DFT results

tetragonal ordered Hf0.5Ti0.5B [P4/mmm, no. 123] by DFT-LDA => E_f -0.32 eV per atom
cubic TlLi2Sb [Fm-3m, no. 225] by r2SCAN+D3(BJ) => E_f -0.49 eV per atom
W2MoC3 [P-6m2] by SevenNet-0 (machine-learned potential) => E_f -0.09 eV per atom
trigonal Nb2Mo [P-3m1, no. 164] by PET-MAD-S 1.6 (machine-learned potential) => E_f -0.04 eV per atom